First-principles data

HSE06 predicts that PtNiCu2 (P4/mmm, tetragonal) has a volume of 12.4 Å³ per atom.
HSE06 predicts that Ga2AlNSb2 (I-4m2, tetragonal) has a lowest optical phonon at the zone centre (negative if imaginary) of -229.6 cm⁻¹.
LDA gives Sr2Au3Si (R-3m, rhombohedral) a density of states within about 0.2 eV of the Fermi level of 0.374 states/eV per atom.
r2SCAN+rVV10 predicts that PdTe5 (Cmmm, orthorhombic) (under 1.5 GPa) has a volume of 28.4 Å³ per atom.
r2SCAN gives AgPtCu (P4/nmm) (remark: without LO-TO splitting) a highest zone-center phonon frequency of 235 cm⁻¹.
MS2 predicts that ordered TiPTe0.5Se0.5 (Imm2, orthorhombic) has a density of states within about 0.2 eV of the Fermi level of 0.082 states/eV per atom.
r2SCAN gives YAgSe2 (C2/m) (+0.5% biaxial strain in the (010) plane) a calculated band gap of 2.13 eV.
r2SCAN gives Ag4Al (Immm) a volume of 16.8 Å³ per atom.
r2SCAN gives LaCoIn5 (P4/mmm, tetragonal) a lowest optical phonon at the zone centre (negative if imaginary) of 63.07 cm⁻¹.
PBEsol gives Ag2ZnGeSe2Te2 (C2) a volume of 26.8 Å³ per atom.
revTPSS predicts that RuRh3Pt4 (P4/mmm, tetragonal) (constrained to the RuRh3Al4 lattice) has a density of states within about 0.2 eV of the Fermi level of 1.236 states/eV per atom.
PBEsol+D3(BJ) gives Mg6GeO8 (Fm-3m, cubic) (under 3 GPa) a calculated smallest direct gap of 4.489 eV.
PET-OMat-S (machine-learned potential) predicts that VNbP2 (P-3m1, trigonal) has a volume of 14.8 Å³ per atom.
r2SCAN gives RbBaSrTlI6 (R3, rhombohedral) a highest zone-centre vibration of the computed cell of 116.5 cm⁻¹ and an energy of mixing from RbBa2TlI6 and RbSr2TlI6 in the R3 structure of 1.480 meV/atom.
r2SCAN+rVV10 gives Sn2Pb2STe2Se (Pm) a calculated smallest direct gap of 1.052 eV.
PET-OMAD-S (machine-learned potential) gives Zr2Ti2BiSb (I4mm, tetragonal) a volume of 20.5 Å³ per atom.
PET-MAD-S 1.6 (machine-learned potential) predicts that Be2Zn3S5 (R3m, rhombohedral) has a volume of 17.5 Å³ per atom.
OFR2 predicts that TiMoRu2 (Cmcm, orthorhombic) (constrained to the TiTaRu2 lattice) has a density of states within about 0.2 eV of the Fermi level of 0.978 states/eV per atom.
MACE-MPA-0 (machine-learned potential) predicts that β-cristobalite SiO2 (I-42d, tetragonal) has a lowest optical phonon at the zone centre (negative if imaginary) of 119.8 cm⁻¹.
B3LYP gives B5PAsSb3 (R3m, rhombohedral) (biaxially strained by -0.75% in the (10-10) plane) a calculated smallest direct gap of 2.278 eV.
r2SCAN gives ordered Mg0.2Zn0.8Se0.4Te0.6 (I-4m2, tetragonal) (+2.4% strain along the [001] axis, no transverse cell relaxation) an energy relative to the unstrained cell of 3.364 meV/atom and a uniaxial stress, positive in tension of 1.651 GPa.
PBEsol predicts that ScSbS2 (P1, triclinic) has a hole mass (harmonic mean over directions) of 0.366 m_e, a shear modulus (Hill average) of 16.19 GPa, a Young's modulus (Hill average) of 42.85 GPa, a Poisson's ratio (Hill average) of 0.323 and a longitudinal speed of sound in a polycrystal of 3.943 km/s.
HSE06 predicts that VCo3S4 (P-43m) (remark: without LO-TO splitting) has a highest zone-center phonon frequency of 483 cm⁻¹.
HSE06 gives ordered Sn0.2Si0.4Ge0.4 (Cm, monoclinic) (under 0.5 GPa) (remark: without LO-TO splitting) a highest zone-center phonon frequency of 412 cm⁻¹.
r2SCAN gives KLiS (P63/mmc, hexagonal) a volume of 22.7 Å³ per atom.
PBEsol predicts that TaMo2Pt (P42/mmc, tetragonal) has a density of states within about 0.2 eV of the Fermi level of 1.095 states/eV per atom, a shear modulus (Hill average) of 97.17 GPa, a Young's modulus (Hill average) of 260.5 GPa, an elastic constant C11 of 519.0 GPa, an elastic constant C12 of 162.1 GPa and an elastic constant C13 of 151.8 GPa.
GFN1-xTB (tight binding) predicts that ordered Sn0.125Ge0.125Si0.75 (Pmm2, orthorhombic) (under 4 GPa) (remark: without LO-TO splitting) has a highest zone-center phonon frequency of 502 cm⁻¹.
WC predicts that Zr4Al (I4/m, tetragonal) has a density of states within about 0.2 eV of the Fermi level of 1.269 states/eV per atom.
PBEsol gives Ta4AlC2As (P-6m2, hexagonal) a density of states within about 0.2 eV of the Fermi level of 0.344 states/eV per atom, a shear modulus (Hill average) of 127.9 GPa, a Young's modulus (Hill average) of 320.0 GPa, an elastic constant C11 of 353.3 GPa, an elastic constant C12 of 106.3 GPa and an elastic constant C13 of 170.2 GPa.
PET-MAD-S 1.6 (machine-learned potential) gives NbHfC (P3m1, trigonal) (remark: without LO-TO splitting) a highest zone-center phonon frequency of 551 cm⁻¹.
PBEsol gives L10 PtPd (P4/mmm, tetragonal) a resistivity at 300 K of 7.9 μΩ cm.
HSE06 gives Ba3AlO5 (I4/mcm) a density of states within about 0.4 eV of the Fermi level of 0.566 states/eV per atom.